{"compound": "wurtzite GaN", "space_group": "P63mc", "system": "Ge on Ga's site next to a vacancy of Ga, charge -1, spin 1/2, about Cs symmetry, nucleus: Ga with 4 N at 1.95 to 1.96 Å, 2.94 Å from the atom with the most spin", "method": "HSE06", "remark": "the isotropic part lacks core polarization", "isotropic hyperfine parameter a(⁶⁹Ga) [MHz]": -7.23, "dipolar hyperfine coupling T(⁶⁹Ga) (A∥ = A_iso + 2T) [MHz]": 0.31}
{"compound": "beta-Ga2O3", "space_group": "C2/m", "system": "Fe on Ga's site next to interstitial H, charge +1, spin 5/2, on the Ga site with 6 O at a mean 2.00 Å, about Cs symmetry, nucleus: Ga with 6 O at 1.93 to 2.08 Å, 3.06 Å from the atom with the most spin, mean of 2 alike", "method": "HSE06", "remark": "the isotropic part lacks core polarization", "isotropic hyperfine parameter a(⁶⁹Ga) [MHz]": 3.81, "dipolar hyperfine coupling T(⁶⁹Ga) (A∥ = A_iso + 2T) [MHz]": 0.74}
{"compound": "zinc-blende GaP", "system": "V(P)-V(Ga) associate, charge -3, spin 1/2, about Cs symmetry, nucleus: Ga with 3 P at 2.42 to 2.53 Å and 1 Ga at 2.82 Å, 3.46 Å from the atom with the most spin, mean of 2 alike", "method": "DD-PBE0 on HSE06 geometries", "remark": "the isotropic part lacks core polarization", "isotropic hyperfine parameter a(⁶⁹Ga) [MHz]": 259, "dipolar hyperfine coupling T(⁶⁹Ga) (A∥ = A_iso + 2T) [MHz]": 9.37}
{"compound": "zinc-blende GaAs", "space_group": "F-43m", "system": "point defect Ga(As), charge -1, spin 1/2, about C3v symmetry, nucleus: Ga with 4 Ga at 2.38 to 2.55 Å, part of the defect and with the most spin", "method": "PBEsol on HSE06 geometries", "remark": "the isotropic part lacks core polarization", "isotropic hyperfine parameter a(⁶⁹Ga) [MHz]": -5.65, "dipolar hyperfine coupling T(⁶⁹Ga) (A∥ = A_iso + 2T) [MHz]": 52.5}
{"compound": "InGaZnO4", "space_group": "P2/m", "system": "point defect Mn(Ga), Ga and Zn ordered in rows, charge +1, spin 3/2, about Cs symmetry, nucleus: Ga with 4 O at 1.88 to 1.90 Å, 3.15 Å from the atom with the most spin", "method": "PBEsol on HSE06 geometries", "remark": "the isotropic part lacks core polarization", "isotropic hyperfine parameter a(⁶⁹Ga) [MHz]": 20.7, "dipolar hyperfine coupling T(⁶⁹Ga) (A∥ = A_iso + 2T) [MHz]": 1.24}